DFT results

compound & space group & case & theory & remark & result \\
\hline
La/Nb co-doped tetragonal ZrO$_2$ (P42/nmc) with 6.25% La and 6.25% Nb on the cation sites & - & on a (001) polar-phase template at -2% epitaxial strain, in its own energetically favored orientation, one Zr$_{28}$La$_2$Nb$_2$O$_{64}$ quasirandom configuration & r2SCAN+rVV10 & - & mean Born effective charge of La 4.29 e; mean Born effective charge of Zr 5.46 e; mean Born effective charge of Nb 6.08 e; mean Born effective charge of O -2.71 e \\
CH$_2$C(CH$_2$)NCHC(ads) → CH$_2$C(CH$_2$)N(ads) + CHC(ads) on δ-Ni$_2$Si(100) with Ni termination, axes b < a < c & - & - & rev-vdW-DF2 & this method missed its lab check; the surface itself rearranges & activation barrier from the adsorbed reactant 1.34 eV \\
reaction Ta(HN(CH3)2)N* → TaN* + HN(CH3)2* on N-terminated ε-TaN(10-11) & - & - & optB88-vdW//rev-vdW-DF2 & this method puts whole depositions too far uphill & reaction energy (each species adsorbed separately) -0.19 eV \\
H$_2$* → 2 H* on CO-precovered Rh(111) (9.9 CO/nm²) & - & supercell area of 1.01 nm² & harmonic transition-state theory on optB88-vdW//rev-vdW-DF2 & the same calculation in rev-vdW-DF2 missed its lab check on clean surfaces' barriers & log10 of the forward rate constant in s⁻¹ (200 °C) 12.3; log10 of the forward rate constant in s⁻¹ (300 °C) 12.4; log10 of the forward rate constant in s⁻¹ (400 °C) 12.5; log10 of the backward rate constant in s⁻¹ (300 °C, per site at unit coverages) 8.2; log10 of the reaction probability per collision from the gas (300 °C, if the layer doesn't block it) -2.0 \\
niobium disilicide & #180 & free-standing (0001) slab, 0.44 nm thick,, 2-layer slab & PBEsol on rescaled r2SCAN geometries & - & density of states at the Fermi level 0.560 states/(eV atom) \\
Ge–Si bond oxidation in GeHF$_2$-SiH$_3$ (SiGe cluster model) by aqueous H$_2$O$_2$ & - & 3 extra explicit H2O, [etchant] = 1 M, multistep oxidation, not the lowest path found & ωB97M-V/C-PCM//B3LYP-D4 & this method missed its lab check; rough, as a constrained structure stands in for a saddle; ωB97M-V's barriers for Ge and SiGe are far above those from measured etch rates & Gibbs energy barrier at 25 °C (largest rise from the reactants or any minimum reached first) 95.1 kJ/mol \\
ZrO2 & Pca21 & Cu on Zr's site & DD-RSH-CAM & this charge state isn't settled & distance from the Cu atom to its nearest neighbour, O (charge +5) 1.77 Å; displacement of the Cu atom from the lattice site (charge +5) 1.10 Å \\
oxygen vacancy in low-density amorphous InGaZnO$_4$ (4.75 g/cm³) & - & model 8 (168 atoms/cell) & HSE06 (relaxed in HSE06) + transition-state theory with r2SCAN prefactors & a learned potential made the glass; not checked against measurements; corrected for the glass's own relaxation; a lower path may be missing & log10 of the defect's diffusivity in cm²/s (at 100 °C, Fermi level at the conduction band minimum, with trapping at charge 0) -27.7; log10 of the defect's diffusivity in cm²/s (at 200 °C, Fermi level at the conduction band minimum, with trapping at charge 0) -22.2; log10 of the defect's diffusivity in cm²/s (at 300 °C, Fermi level at the conduction band minimum, with trapping at charge 0) -18.6; log10 of the defect's diffusivity in cm²/s (at 400 °C, Fermi level at the conduction band minimum, with trapping at charge 0) -16.1 \\
the reaction cyclo[C(CHC)CCHCHCH]* + O* → cyclo[C(CHC)CCCHCH]* + OH* on Ru(0001) & - & - & r2SCAN+rVV10//rev-vdW-DF2 & not checked against measurements & reaction energy (each species adsorbed separately) 0.70 eV \\
gaseous RhO(OH) & - & name: hydroxooxorhodium & ωB97M-V without VV10//ωB97X-D3(BJ) & - & dipole moment 1.87 D \\
β-Si3N4 & P63/m & B on Si's site next to interstitial H, net spin 1 μB at charge -1 and 0 μB at charge -2, in a metastable form at charge -2 & hybrid DFT (HSE06) & one charge is never the lowest (negative U); it has rearranged away from the named sites; the pair isn't bound at some charges & transition level above valence band (-1/-2) 3.22 eV; transition level below conduction band (-1/-2) 2.55 eV \\
RuCl4/Al(CH3)3/H2 thermal ALD of RuAl (dosed in that order) on Al-terminated RuAl(100) & - & doses: 10 Pa for 2 s then 100 Pa for 10 s then 100 Pa for 10 s, with 5 s purges & a mean-field microkinetic model on rev-vdW-DF2 (worse than guessing on published processes) & this model missed its lab check; growth from the precursor alone may be false; saturation is unsure, as dense layers rebuild the surface; unlimited, CVD-like growth from an endless supply of gas, off the film's composition, with solid C favoured; the co-reactant alone keeps depositing its own metal; the outcome rests on a by-product's vapour pressure, which is very unsure & net Al growth per cycle (400 °C) 16 atoms/nm²; net Ru growth per cycle (400 °C) 6.3 atoms/nm² \\
O-substituted TaSi$_2$(10-12) (Si-terminated, one Si → O, site depth 4.2 Å) & - & relaxed O position: off-site & BEEF-vdW on rescaled rev-vdW-DF2 geometries & the same calculation in rev-vdW-DF2 missed its lab check on pure metals & substitution energy (O taken from gaseous H2O minus H2, Si returned to solid Si) 2.89 eV \\
fluorinated α-Al2O3(0001), with 10.2 F per nm² & - & reaction Al* + 3 F* + 3 HNMe2(g) → Al vacancy + Al(NMe2)3(g) + 3 HF(g) at a top Al atom (originally bonded to 3 F and 3 O), in a rebuilt form of the surface, 1.37 nm² cell & RPBE//r2SCAN+rVV10 & r2SCAN+rVV10 missed its lab check on which materials etch; the starting site has a lower form; the surface has many rebuilt forms, and lower ones may exist & overall reaction energy per atom removed 6.24 eV \\
atomistic model 3 of SiO$_2$ on the (001) surface of silicon & - & added F atom (bonded to 1 Si at 1.59 Å; 0.3 Å into the amorphous SiO2 from the interface) at a Si dangling bond (backed by two Si and one O) with added F (charge 0; 0.2 Å into the Si from the interface) in a stack & HSE06 ΔSCF & atoms' shifts narrowly missed their lab check; one small model of the interface & core-level F 1s binding energy (from the valence band maximum of Si, calibrated to one measured line) 685.15 eV \\
copper & #225 & interstitial boron atom paired with a substitutional phosphorus atom on the copper site, cell with 108 lattice sites, defect–defect distance 3.40 Å, 3 bridging host atoms, B 6-fold coordinated to Cu & RPBE on rescaled r2SCAN geometries & not checked against measurements; the lone B has another site of nearly the same energy & binding energy (positive if they attract) -0.053 eV \\
clean Si-Co-Si trilayer-terminated CoSi$_2$(111) & - & C atom (bonded to 3 H and O) of intact adsorbed MeOH, 0.91 nm⁻² coverage & r2SCAN on r2SCAN+rVV10 geometries & - & Bader charge of C (ground state) 0.34 e; Bader charge of C (with the core hole, counting its charge) -0.71 e; adsorbate's gain of Bader electrons with the core hole (which overstates the charge transfer) 0.49 \\
exchange reaction MoOCl$_3$(g) + Si$_2$H$_6$(g) → MoH(O)Cl$_2$(g) + SiH$_3$SiH$_2$Cl(g) & - & - & PBE0-D3(BJ)//ωB97X-D3(BJ) & not checked against measurements & reaction enthalpy at 298 K 4.6 kJ/mol \\
one Ag atom adsorbed on bare NiSi(010) (Pnma, b < a and b < c) & - & - & transition-state theory on rev-vdW-DF2 with r2SCAN+rVV10's prefactor & the same calculation in r2SCAN+rVV10 missed its lab check on barriers; the thin slab distorts; the surface is metastable, as it has a lower form & rate per path of hopping in the easiest direction (25 °C) 2.5e+08 s⁻¹; rate per path of hopping in the easiest direction (100 °C) 1.5e+09 s⁻¹; rate per path of hopping in the easiest direction (250 °C) 1.2e+10 s⁻¹; rate per path of hopping in the easiest direction (400 °C) 3.7e+10 s⁻¹ \\
aqueous conversion of [Hf(HO2)2(OH)2(H2O)2] (distorted pentagonal bipyramidal, singlet, ligand bound by 2 O and 1 OH, protonated at O and coordinated O) to [Hf(HO2)(O2)(OH)(H2O)2] (pentagonal bipyramidal, singlet, ligand bound by 3 O and 1 OH, protonated at coordinated O) & - & balanced by liquid water; ligand, in any protonation state: peroxide & ωB97M-V/SMD//B3LYP-D4 with no outer waters & not checked against measurements & standard Gibbs energy change at 25 °C -9.8 kJ/mol \\
Ni8Bi8SI & P4 & r2SCAN structure & LAK + Boltzmann transport with a constant relaxation time & the same calculation in r2SCAN missed its lab check on Hall coefficients for a constant mean free path; a component's sign depends on the scattering that is assumed; so anisotropic that a polycrystal's value can lie far from the mean & ordinary weak-field Hall coefficient at 295 K (negative if electron-like) (field along a) -1.53 ×10⁻¹⁰ m³/C; ordinary weak-field Hall coefficient at 295 K (negative if electron-like) (field along c) -23.5 ×10⁻¹⁰ m³/C; ordinary weak-field Hall coefficient at 295 K (negative if electron-like) (averaged over directions) -8.86 ×10⁻¹⁰ m³/C \\
clean (110) surface of tungsten & - & reaction [C5H7O2]* + MoCl5 → Cl* + [C5H7O2]MoCl4* at a full inhibitor layer of acetylacetone (enol) (bound by Hacac → C5H7O2* + ½ H2; 2.7 per nm²), 1.48 nm² slab cell, gas phase at 10 Pa & transition-state theory on r2SCAN+rVV10 & not checked against measurements; a lower path may exist; from a constrained structure, not a true saddle; other bonds change too; the top may be a constrained point on the way into the layer; with estimated vibrations & log10 of the reverse rate constant in s⁻¹ (400 °C) 5.0 \\
gas-phase reaction HN(CH3)2 + cyclo[OSiH2OSiH2OSiH2] → CH3N(CH3)SiH2OSiH2OSiH2OH & - & second reactant: a molecular model of a siloxane ring of three Si; surface modeled: silica & PW6B95-D3(BJ)//ωB97X-D3(BJ) & not checked against measurements & activation enthalpy at 298 K (from separated reactants, singlet path) 85.6 kJ/mol \\
hydroxylated (111)-oriented slab of bixbyite Y$_2$O$_3$ with 3.1 bridged OH groups per nm² & - & surface Y atom (bonded to 6 O, and to Cl of the adsorbate; 1.6 Å below the adsorbate-free surface's top heavy atom) beside the adsorbed product of the step O-H* + HfCl4 → O-HfCl3* + HCl, 0.52 nm⁻² coverage & HSE06 ΔSCF on r2SCAN+rVV10 geometries & its lab check passed, but had no case like this; its calibration, in a metal, may not carry over; the product may have lower forms; less sure for a transition metal in a compound & core-level Y 3d5/2 binding energy (from the vacuum level of the adsorbate-free surface, calibrated to one measured line) 160.25 eV \\